Relaxed structures from a DFT study of a vacancy of Sn beside an adatom of H in free-standing monolayer 1T-SnS2

They can include metastable forms and reference structures, such as a clean host or a free molecule. Learned potentials proposed many of the starting structures, and made any amorphous part.

A slab (HS72Sn35, charge -2, net moment 1 μB), relaxed in HSE06:
108
Lattice="21.9573 0 0 -10.9787 19.0156 0 0 0 19" pbc="T T F"
S 10.944 16.725 7.525
S 9.114 13.647 7.663
S -5.457 13.725 7.741
S 5.469 13.717 7.716
S 12.846 13.697 7.689
S -7.237 16.95 7.697
S 3.644 16.916 7.741
S 7.3 16.935 7.684
S 9.157 1.07 7.82
S 12.787 1.075 7.793
S 16.409 1.102 7.772
S 20.061 1.14 7.835
S 10.971 4.229 7.831
S 14.637 4.243 7.832
S 9.139 7.375 7.819
S 12.811 7.388 7.815
S 16.477 7.397 7.836
S 3.647 10.539 7.793
S 7.295 10.507 7.761
S 10.983 10.534 7.753
S 14.655 10.549 7.777
S -3.643 10.554 7.798
S 0.006 10.55 7.812
S -1.813 13.73 7.776
S 1.824 13.727 7.765
S -3.627 16.919 7.779
S 0.006 16.912 7.781
S 5.529 1.089 7.851
S 0.042 4.194 7.943
S 7.301 4.22 7.872
S 18.323 4.242 7.895
S 5.461 7.349 7.851
S -1.803 7.384 7.857
S 1.816 7.367 7.874
S 3.598 4.151 7.971
S 1.768 0.961 8.094
Sn 9.222 15.872 9.005
Sn -9.223 15.98 9.02
Sn 18.344 0.069 9.145
Sn 10.991 12.711 9.135
Sn 5.524 15.863 9.141
Sn 10.992 0.006 9.248
Sn 14.654 0.021 9.212
Sn 5.481 9.493 9.248
Sn 9.152 9.516 9.226
Sn 12.813 9.524 9.23
Sn -7.338 12.715 9.183
Sn -3.661 12.678 9.219
Sn 0.006 12.67 9.233
Sn 3.67 12.676 9.202
Sn 7.332 12.671 9.152
Sn -1.826 15.845 9.225
Sn 1.848 15.85 9.206
Sn -5.511 15.85 9.179
Sn 3.708 0.004 9.282
Sn 7.336 0.002 9.268
Sn 9.146 3.174 9.292
Sn 12.82 3.179 9.269
Sn 16.503 3.181 9.282
Sn -3.644 6.32 9.305
Sn 3.629 6.298 9.337
Sn 7.31 6.335 9.299
Sn 10.981 6.346 9.272
Sn 14.649 6.346 9.281
Sn -5.49 9.518 9.251
Sn -1.825 9.488 9.272
Sn 1.827 9.484 9.277
Sn -1.753 3.037 9.398
Sn 5.461 3.168 9.363
Sn -0.008 6.277 9.366
Sn 1.737 3.042 9.54
S 7.368 14.806 10.541
S -9.194 18.033 10.482
S 5.513 11.645 10.646
S 9.162 11.64 10.624
S 12.792 11.646 10.639
S -7.378 14.848 10.57
S 3.692 14.801 10.629
S 10.977 14.805 10.551
S 5.521 17.958 10.605
S 10.991 2.111 10.718
S 14.624 2.111 10.705
S 9.163 5.294 10.738
S 12.799 5.294 10.725
S -3.682 8.491 10.722
S 0 8.476 10.747
S 3.68 8.484 10.733
S 7.332 8.474 10.706
S 10.978 8.472 10.693
S 14.623 8.478 10.707
S -1.83 11.637 10.687
S 1.847 11.64 10.683
S -5.512 11.659 10.663
S -3.665 14.792 10.654
S 0.017 14.795 10.668
S -5.439 17.923 10.696
S -1.799 17.948 10.697
S 9.132 17.903 10.674
S 1.855 17.955 10.67
S 7.356 2.102 10.754
S 18.224 2.077 10.769
S -1.882 5.323 10.784
S 1.863 5.34 10.839
S 5.519 5.303 10.787
S 16.433 5.298 10.752
S 3.741 2.071 10.857
S -0.055 2.357 11.037
H 8.238 17.296 11.475

A slab (HS72Sn35, charge +2, net moment 1 μB), relaxed in rev-vdW-DF2:
108
Lattice="22.0974 0 0 -11.0487 19.1369 0 0 0 19" pbc="T T F"
S 1.975 1.142 7.044
S 5.662 1.074 7.297
S 3.763 4.369 7.296
S 9.273 1.06 7.536
S -0.217 4.223 7.538
S 7.415 4.281 7.472
S 1.827 7.477 7.513
S 5.555 7.502 7.537
S -7.5 16.838 7.534
S -3.661 16.981 7.512
S 11.084 4.259 7.6
S -1.879 7.443 7.632
S 12.899 7.447 7.645
S 9.23 7.469 7.6
S -3.684 10.631 7.64
S 0.003 10.652 7.613
S 3.713 10.678 7.625
S -5.542 13.787 7.63
S -1.823 13.813 7.612
S 0.055 17.013 7.624
S 12.963 1.063 7.672
S 14.757 4.237 7.691
S 18.382 4.236 7.715
S 16.566 7.44 7.653
S 14.727 10.625 7.653
S 7.403 10.695 7.673
S 11.048 10.66 7.691
S 1.889 13.848 7.668
S 12.859 13.798 7.712
S 5.588 13.892 7.766
S 3.776 17.03 7.766
S 16.725 1.034 7.867
S 9.258 13.968 7.867
S 7.505 17.089 8.001
S 20.706 0.832 8.328
S 11.08 17.514 8.328
Sn 3.667 0.077 8.503
Sn 1.903 3.14 8.501
Sn 5.525 3.19 8.838
Sn 7.362 0.006 8.942
Sn 3.688 6.374 8.943
Sn 9.198 3.188 9.017
Sn 0.038 6.416 9.021
Sn 7.36 6.371 9.018
Sn -5.475 15.962 9.019
Sn 11.045 0.006 9.096
Sn 12.866 3.195 9.143
Sn 11.036 6.371 9.102
Sn 9.2 9.545 9.143
Sn -5.517 9.573 9.137
Sn -1.822 9.59 9.115
Sn 1.859 9.587 9.066
Sn 5.529 9.563 9.097
Sn -3.654 12.764 9.114
Sn 0.021 12.77 9.119
Sn -1.818 15.954 9.065
Sn 14.721 0.012 9.234
Sn 16.523 3.203 9.248
Sn -3.715 6.45 9.164
Sn 14.713 6.385 9.152
Sn 12.886 9.549 9.151
Sn -7.32 12.695 9.162
Sn 7.371 12.743 9.235
Sn 11.035 12.707 9.246
Sn 3.696 12.764 9.173
Sn 1.853 15.955 9.172
Sn -1.943 3.438 9.287
Sn -9.045 15.734 9.28
Sn 5.527 15.949 9.326
Sn 18.411 0.006 9.554
Sn 9.21 15.941 9.556
S -0.311 1.546 9.956
S -9.858 18.098 9.955
S 3.53 2.039 10.171
S 1.818 5.105 10.301
S -5.72 18.159 10.3
S 7.27 2.12 10.417
S 5.472 5.236 10.417
S 9.163 5.29 10.532
S 3.66 8.43 10.519
S -1.919 18.092 10.518
S 10.992 2.13 10.574
S 12.868 5.319 10.62
S -3.666 8.541 10.636
S 0.039 8.49 10.555
S 7.341 8.454 10.575
S 11.041 8.484 10.62
S 14.742 8.511 10.629
S -5.486 11.692 10.635
S -1.824 11.706 10.605
S 1.842 11.677 10.607
S -3.677 14.926 10.554
S -0.016 14.894 10.606
S 14.689 2.145 10.703
S 16.577 5.36 10.667
S -1.784 5.455 10.693
S 5.508 11.646 10.653
S 9.202 11.649 10.703
S 12.93 11.676 10.666
S -7.22 14.865 10.689
S 3.658 14.87 10.712
S 1.791 18.084 10.652
S 18.441 2.261 10.799
S 11.181 14.841 10.796
S 7.33 14.805 10.852
S 5.44 18.082 10.851
S 9.051 17.983 11.27
H 8.033 17.395 11.956

A slab (HS72Sn35, charge +1), relaxed in rev-vdW-DF2:
108
Lattice="22.0974 0 0 -11.0487 19.1369 0 0 0 19" pbc="T T F"
S 5.597 1.155 7.426
S 9.223 1.072 7.545
S 12.889 13.66 7.477
S 12.882 1.065 7.575
S 16.554 1.065 7.6
S 3.68 4.254 7.6
S 7.386 4.281 7.561
S 11.068 4.257 7.577
S 14.747 4.251 7.606
S 18.422 4.271 7.624
S -1.838 7.432 7.635
S 1.835 7.443 7.63
S 5.528 7.447 7.591
S 9.219 7.436 7.589
S 12.906 7.424 7.599
S 16.589 7.43 7.625
S -3.689 10.623 7.62
S -0.011 10.632 7.617
S 3.673 10.634 7.602
S 7.369 10.618 7.591
S 11.045 10.59 7.592
S 14.75 10.585 7.591
S -5.548 13.814 7.573
S -1.86 13.821 7.595
S 1.829 13.819 7.597
S 5.524 13.823 7.593
S 9.214 13.806 7.615
S -3.704 17.02 7.555
S -0.012 17.009 7.581
S 3.686 17.004 7.585
S 7.418 17.003 7.644
S -7.434 17.06 7.566
S 20.208 1.062 7.666
S 0.076 4.222 7.677
S 11.067 17.083 7.837
S 1.513 0.895 8.017
Sn 3.858 0.118 8.826
Sn 12.8 15.721 8.84
Sn 7.415 0.008 9.01
Sn 9.237 3.199 9.043
Sn 5.574 3.252 9.045
Sn 14.731 12.7 9.048
Sn -5.543 15.945 9.023
Sn 11.064 0 9.055
Sn 14.731 0.004 9.06
Sn 18.439 0.034 9.072
Sn 20.222 3.104 9.059
Sn 12.903 3.183 9.075
Sn 16.573 3.174 9.101
Sn -0.013 6.396 9.126
Sn 3.708 6.446 9.096
Sn 7.388 6.397 9.074
Sn 11.065 6.37 9.082
Sn 14.745 6.362 9.1
Sn 18.418 6.352 9.124
Sn 9.205 9.546 9.086
Sn 12.896 9.534 9.082
Sn 16.578 9.54 9.105
Sn -1.844 9.571 9.111
Sn 1.838 9.589 9.103
Sn 5.529 9.591 9.079
Sn 7.362 12.748 9.071
Sn 11.008 12.684 9.084
Sn -3.688 12.757 9.084
Sn -0.003 12.764 9.092
Sn 3.683 12.769 9.081
Sn -1.843 15.945 9.065
Sn 1.847 15.949 9.07
Sn 9.241 15.935 9.14
Sn 5.536 15.953 9.076
Sn 1.917 3.355 9.193
S 0.604 0.358 9.844
S 3.721 2.07 10.51
S 7.359 2.114 10.503
S 11.033 2.118 10.544
S 12.895 11.68 10.548
S -3.729 14.917 10.542
S -7.464 14.967 10.459
S -5.61 18.127 10.46
S -1.873 18.082 10.536
S 5.517 18.08 10.548
S 14.712 2.118 10.572
S 18.382 2.126 10.616
S -1.797 5.256 10.587
S 5.535 5.321 10.561
S 9.206 5.3 10.553
S 12.887 5.302 10.572
S 16.57 5.301 10.599
S 1.896 5.405 10.649
S -3.674 8.497 10.6
S 0.003 8.52 10.601
S 3.702 8.535 10.585
S 7.361 8.496 10.568
S 11.05 8.489 10.571
S 14.731 8.496 10.586
S -5.541 11.718 10.57
S -1.854 11.714 10.581
S 1.84 11.711 10.579
S 5.527 11.699 10.566
S 9.193 11.657 10.58
S 11.099 14.806 10.571
S -0.015 14.898 10.561
S 3.684 14.89 10.562
S 7.367 14.85 10.576
S 1.83 18.074 10.55
S 0.104 2.183 10.72
S 9.081 17.996 10.807
H 8.094 17.457 11.574

A slab (HS72Sn35, net moment 1 μB), relaxed in rev-vdW-DF2:
108
Lattice="22.0974 0 0 -11.0487 19.1369 0 0 0 19" pbc="T T F"
S 12.898 13.628 7.477
S 5.522 1.099 7.64
S 9.186 1.067 7.634
S 12.861 1.069 7.618
S 16.525 1.076 7.614
S 11.045 4.25 7.642
S 14.728 4.255 7.645
S 18.406 4.287 7.648
S 9.21 7.426 7.637
S 12.895 7.421 7.644
S 5.527 7.451 7.636
S -0.006 10.635 7.648
S 3.679 10.638 7.629
S 7.372 10.618 7.613
S 11.043 10.579 7.615
S 14.753 10.582 7.629
S -5.53 13.807 7.616
S -1.843 13.822 7.63
S 1.835 13.821 7.623
S 5.526 13.825 7.601
S 9.219 13.806 7.601
S -7.377 16.982 7.567
S -3.684 17.02 7.618
S -0.008 17.007 7.62
S 3.684 17.008 7.603
S 7.412 17.012 7.632
S 20.169 1.083 7.653
S 0.065 4.255 7.71
S 3.695 4.266 7.662
S 7.361 4.252 7.652
S -1.845 7.447 7.67
S 16.582 7.435 7.666
S 1.844 7.456 7.664
S -3.685 10.62 7.657
S 11.097 17.097 7.787
S 1.445 1.04 7.987
Sn 12.851 15.733 8.777
Sn 3.733 0.044 9.124
Sn 11.048 -0.002 9.108
Sn 14.722 0.008 9.083
Sn 18.431 0.048 9.069
Sn 20.221 3.118 9.067
Sn 9.212 3.188 9.13
Sn 12.889 3.183 9.124
Sn 16.566 3.18 9.127
Sn 3.705 6.436 9.14
Sn 7.376 6.386 9.13
Sn 11.053 6.367 9.133
Sn 14.737 6.365 9.142
Sn 9.205 9.549 9.115
Sn 12.894 9.54 9.117
Sn 16.578 9.545 9.146
Sn -1.841 9.573 9.145
Sn 1.842 9.588 9.132
Sn 5.532 9.591 9.109
Sn 11.021 12.7 9.083
Sn 14.743 12.709 9.081
Sn -3.682 12.758 9.12
Sn 0.001 12.766 9.12
Sn 3.69 12.773 9.1
Sn 7.373 12.76 9.073
Sn -1.845 15.948 9.108
Sn -5.537 15.95 9.08
Sn 1.849 15.953 9.096
Sn 5.547 15.96 9.078
Sn 9.271 15.957 9.095
Sn -3.674 19.133 9.122
Sn 5.546 3.214 9.161
Sn 1.92 3.343 9.229
Sn -0.014 6.399 9.159
Sn 18.416 6.358 9.161
S 0.549 0.393 9.785
S 11.12 14.844 10.532
S -7.476 14.942 10.484
S 7.37 2.118 10.62
S 11.043 2.121 10.608
S 14.711 2.118 10.604
S 18.373 2.133 10.626
S -1.819 5.27 10.619
S 5.536 5.346 10.624
S 9.21 5.312 10.618
S 12.884 5.306 10.618
S 16.563 5.303 10.632
S -3.677 8.501 10.638
S 0.002 8.53 10.632
S 3.703 8.545 10.619
S 7.367 8.517 10.605
S 11.047 8.498 10.608
S 14.725 8.499 10.624
S -5.542 11.707 10.609
S -1.842 11.707 10.614
S 1.85 11.715 10.603
S 5.541 11.713 10.581
S 9.203 11.68 10.586
S 12.891 11.685 10.569
S -3.711 14.89 10.586
S 0 14.894 10.593
S 3.701 14.898 10.576
S 7.392 14.868 10.559
S -5.474 18.029 10.622
S -1.841 18.071 10.599
S 1.848 18.072 10.582
S 5.527 18.084 10.554
S 0.039 2.181 10.725
S 3.704 2.217 10.683
S 1.875 5.415 10.682
S 9.091 18.002 10.784
H 8.102 17.429 11.523

A slab (HS72Sn35, charge -1), relaxed in rev-vdW-DF2:
108
Lattice="22.0974 0 0 -11.0487 19.1369 0 0 0 19" pbc="T T F"
S 10.945 16.825 7.435
S 9.149 13.742 7.644
S 12.925 13.776 7.612
S 11.046 10.604 7.726
S -5.497 13.813 7.72
S 5.485 13.805 7.721
S -7.271 17.112 7.665
S 7.322 17.066 7.705
S 5.597 1.135 7.796
S 9.228 1.081 7.804
S 12.88 1.082 7.801
S 16.537 1.11 7.815
S 11.048 4.259 7.822
S 14.745 4.266 7.85
S 9.194 7.424 7.809
S 12.896 7.433 7.807
S -3.669 10.612 7.807
S -0.003 10.603 7.835
S 3.652 10.593 7.807
S 7.325 10.563 7.754
S 14.748 10.615 7.761
S -1.832 13.814 7.782
S 1.824 13.809 7.781
S -3.651 17.034 7.769
S 0.002 17.018 7.788
S 3.659 17.025 7.76
S 7.344 4.257 7.861
S -1.811 7.404 7.896
S 1.809 7.384 7.917
S 5.472 7.371 7.861
S 16.589 7.435 7.853
S 20.262 1.107 7.976
S 3.559 4.111 8.032
S 0.066 4.159 8.05
S 18.466 4.242 7.957
S 1.54 0.619 8.441
Sn 12.784 16.047 8.889
Sn 9.249 15.977 9.022
Sn 11.041 12.791 9.127
Sn 18.45 0.059 9.247
Sn 9.206 9.581 9.246
Sn 12.888 9.588 9.243
Sn 7.362 12.746 9.175
Sn 3.683 12.751 9.248
Sn 14.7 12.799 9.182
Sn -5.534 15.934 9.185
Sn 5.542 15.957 9.193
Sn 3.86 0.021 9.256
Sn 7.419 0.005 9.28
Sn 11.073 0.006 9.284
Sn 14.746 0.018 9.267
Sn 9.217 3.202 9.311
Sn 12.904 3.201 9.308
Sn 7.363 6.386 9.33
Sn 11.052 6.392 9.297
Sn 14.737 6.388 9.324
Sn -1.845 9.544 9.331
Sn 1.831 9.542 9.339
Sn 5.506 9.551 9.286
Sn 16.562 9.58 9.289
Sn 0 12.745 9.284
Sn -3.686 12.752 9.253
Sn -1.833 15.94 9.262
Sn 1.855 15.947 9.257
Sn 5.519 3.214 9.392
Sn 16.6 3.2 9.361
Sn 3.648 6.34 9.402
Sn 18.419 6.358 9.38
Sn 20.309 3.053 9.536
Sn -0.021 6.321 9.455
Sn 1.732 3.116 9.749
S -9.518 18.478 10.174
S 11.081 14.947 10.549
S 7.416 14.889 10.608
S -7.489 15.025 10.564
S 11.044 8.539 10.746
S 5.546 11.715 10.717
S 9.226 11.731 10.673
S 12.86 11.75 10.669
S -5.575 11.766 10.72
S -3.708 14.891 10.715
S 3.707 14.886 10.715
S -5.481 18.028 10.749
S 5.539 18.056 10.709
S 7.4 2.106 10.802
S 11.051 2.125 10.783
S 14.703 2.12 10.796
S 9.218 5.327 10.798
S 12.871 5.333 10.794
S 3.703 8.535 10.822
S 7.378 8.532 10.771
S 14.702 8.547 10.773
S -3.721 8.559 10.812
S -1.855 11.714 10.77
S 1.851 11.711 10.771
S 0.004 14.888 10.75
S 9.19 17.989 10.783
S -1.822 18.063 10.764
S 1.856 18.067 10.753
S 3.79 2.018 10.91
S 18.318 2.079 10.906
S 5.556 5.331 10.865
S 16.524 5.336 10.851
S -1.902 5.358 10.913
S -0.007 8.529 10.852
S 1.887 5.39 10.991
S -0.074 2.373 11.236
H 8.305 17.311 11.565

A slab (HS72Sn35, charge -2, net moment 1 μB), relaxed in r2SCAN+rVV10:
108
Lattice="21.931 0 0 -10.9655 18.9928 0 0 0 19" pbc="T T F"
S 10.927 16.731 7.524
S 9.101 13.639 7.645
S 16.398 1.092 7.75
S 7.283 10.498 7.731
S 10.966 10.523 7.727
S -5.459 13.71 7.718
S -1.819 13.714 7.749
S 1.817 13.711 7.739
S 5.458 13.702 7.693
S 12.823 13.684 7.67
S -7.245 16.925 7.671
S -3.631 16.895 7.75
S 3.638 16.893 7.719
S 7.291 16.914 7.668
S 5.51 1.082 7.811
S 9.141 1.064 7.786
S 12.773 1.068 7.766
S 20.065 1.113 7.822
S 7.29 4.213 7.828
S 10.957 4.22 7.796
S 14.62 4.232 7.802
S 5.451 7.342 7.809
S -1.809 7.375 7.821
S 1.807 7.359 7.832
S 9.126 7.366 7.784
S 12.794 7.377 7.785
S 16.453 7.386 7.805
S -3.646 10.542 7.769
S -0.001 10.539 7.78
S 3.637 10.529 7.76
S 14.632 10.536 7.753
S 0.001 16.889 7.753
S 0.029 4.191 7.898
S 3.592 4.15 7.917
S 18.302 4.226 7.862
S 1.764 0.984 8.017
Sn 9.211 15.858 9.009
Sn 12.711 15.955 9.02
Sn 18.332 0.063 9.141
Sn 7.319 12.657 9.142
Sn 10.971 12.694 9.131
Sn 5.514 15.842 9.139
Sn 7.314 0.001 9.247
Sn 10.973 0.004 9.233
Sn 14.637 0.016 9.204
Sn -5.488 9.504 9.239
Sn 5.47 9.481 9.228
Sn 9.136 9.502 9.21
Sn 12.792 9.51 9.218
Sn -3.663 12.664 9.209
Sn -0.001 12.655 9.22
Sn 3.66 12.661 9.191
Sn 14.596 12.699 9.177
Sn -5.514 15.834 9.17
Sn -1.832 15.827 9.213
Sn 1.84 15.83 9.198
Sn 3.672 0.004 9.257
Sn 5.447 3.159 9.328
Sn 9.13 3.167 9.268
Sn 12.802 3.17 9.253
Sn 16.482 3.172 9.269
Sn -3.644 6.309 9.287
Sn -0.013 6.27 9.338
Sn 3.621 6.29 9.306
Sn 7.296 6.324 9.272
Sn 10.964 6.335 9.253
Sn 14.628 6.334 9.266
Sn -1.83 9.477 9.254
Sn 1.819 9.473 9.256
Sn 20.179 3.03 9.377
Sn 1.731 3.042 9.497
S -9.196 18 10.5
S 5.5 11.627 10.648
S 9.145 11.622 10.629
S 12.771 11.628 10.647
S -7.373 14.829 10.583
S 3.681 14.78 10.637
S 7.355 14.786 10.553
S 10.959 14.784 10.565
S 5.515 17.933 10.617
S 7.337 2.1 10.743
S 10.971 2.107 10.715
S 14.605 2.106 10.707
S 9.145 5.284 10.73
S 12.779 5.284 10.723
S -3.681 8.477 10.722
S -0.005 8.461 10.74
S 3.669 8.469 10.724
S 7.316 8.459 10.701
S 10.959 8.458 10.692
S 14.601 8.463 10.709
S -5.51 11.642 10.669
S -1.834 11.621 10.689
S 1.838 11.622 10.683
S -3.668 14.775 10.659
S 0.009 14.776 10.672
S -5.45 17.907 10.69
S -1.807 17.928 10.696
S 1.847 17.932 10.675
S 9.14 17.894 10.683
S 3.724 2.07 10.837
S 18.206 2.073 10.77
S -1.88 5.309 10.777
S 1.857 5.325 10.82
S 5.505 5.292 10.771
S 16.412 5.287 10.751
S -0.047 2.33 11.011
H 8.239 17.28 11.476

A slab (HS72Sn35, charge -2, net moment 1 μB), relaxed in rev-vdW-DF2:
108
Lattice="22.0974 0 0 -11.0487 19.1369 0 0 0 19" pbc="T T F"
S 2.013 1.162 7.473
S 5.569 1.054 7.62
S 9.228 1.062 7.648
S -0.025 4.261 7.596
S 3.698 4.294 7.617
S 7.379 4.26 7.639
S -1.839 7.448 7.647
S 1.835 7.457 7.631
S 5.535 7.46 7.644
S 3.682 10.636 7.649
S -7.371 16.984 7.601
S -3.674 16.997 7.636
S 20.231 1.029 7.7
S 12.883 1.065 7.654
S 16.545 1.068 7.652
S 18.422 4.24 7.675
S 11.054 4.255 7.661
S 14.733 4.256 7.669
S 9.213 7.446 7.66
S 12.896 7.445 7.671
S 16.576 7.443 7.668
S -3.681 10.634 7.659
S -0.001 10.638 7.651
S 7.365 10.625 7.653
S 11.053 10.632 7.671
S 14.733 10.635 7.67
S -5.518 13.82 7.652
S -1.837 13.818 7.654
S 1.84 13.821 7.653
S 5.52 13.82 7.652
S 9.199 13.794 7.654
S 12.884 13.834 7.68
S 0.002 17.008 7.652
S 3.679 17.007 7.652
S 7.368 17.011 7.673
S 11.008 17.006 7.704
Sn 3.544 0.027 9.043
Sn 1.796 3.056 9.04
Sn 7.33 0.008 9.118
Sn 11.04 0.005 9.135
Sn 14.737 0.012 9.128
Sn 18.463 0.045 9.111
Sn -1.767 3.076 9.14
Sn 5.486 3.167 9.091
Sn 9.192 3.184 9.133
Sn 12.894 3.19 9.144
Sn 16.601 3.186 9.149
Sn -3.66 6.349 9.138
Sn 0.009 6.321 9.115
Sn 3.672 6.344 9.113
Sn 7.354 6.368 9.131
Sn 11.048 6.378 9.147
Sn 1.838 9.547 9.126
Sn -5.52 9.57 9.146
Sn -1.838 9.552 9.135
Sn 5.524 9.558 9.132
Sn 9.21 9.571 9.145
Sn -7.38 12.793 9.144
Sn -3.695 12.769 9.139
Sn -0.004 12.755 9.137
Sn 3.686 12.756 9.132
Sn 7.379 12.757 9.129
Sn -5.57 15.984 9.121
Sn -1.861 15.955 9.131
Sn 1.842 15.951 9.134
Sn 5.543 15.958 9.132
Sn 9.27 15.967 9.113
Sn -9.268 16.069 9.145
Sn 14.742 6.376 9.152
Sn 12.894 9.578 9.154
Sn 11.06 12.784 9.153
S 3.7 2.137 10.585
S 7.366 2.143 10.605
S 11.049 2.131 10.622
S 14.724 2.132 10.626
S 0.04 2.219 10.645
S -1.841 5.302 10.604
S 1.85 5.284 10.564
S 5.538 5.309 10.602
S 9.211 5.318 10.619
S 12.888 5.318 10.632
S 16.566 5.319 10.635
S -3.683 8.501 10.621
S 0.003 8.49 10.605
S 3.687 8.499 10.604
S 7.37 8.502 10.62
S 11.05 8.502 10.633
S 14.733 8.505 10.634
S -5.527 11.695 10.624
S -1.844 11.692 10.617
S 1.844 11.69 10.612
S 5.529 11.695 10.613
S 9.207 11.685 10.627
S 12.89 11.686 10.639
S -7.378 14.891 10.61
S -3.693 14.893 10.61
S -0.002 14.888 10.614
S 3.687 14.886 10.614
S 7.379 14.882 10.603
S -9.109 18.063 10.648
S -5.548 18.097 10.57
S -1.844 18.08 10.609
S 1.845 18.078 10.614
S 5.528 18.087 10.602
S 18.387 2.127 10.654
S 11.035 14.86 10.658
S 9.156 18.044 10.768
H 8.177 17.482 11.527
